DFT results

Crystal & Symmetry & System & Functional & Remark & A$_{iso}$(⁹³Nb) [MHz] & Anisotropic hyperfine constant b of ⁹³Nb (A∥ = a + 2b) [MHz] \\
\hline
rutile SnO$_{2}$ & P4$_{2}$/mnm, No. 136 & niobium substitutional on tin complexed with a tin vacancy defect (Nb$_{Sn}$–Vac$_{Sn}$), charge -2, spin 1/2, about C1 symmetry, nucleus: Nb with 6 O at 1.80 to 2.17 Å, part of the defect, 5.02 Å from the atom with the most spin & r2SCAN on HSE06 geometries & transition-metal guests' couplings missed their lab check; in a test radical the isotropic part was over 25% off the all-electron value & -0.07 & 0.15 \\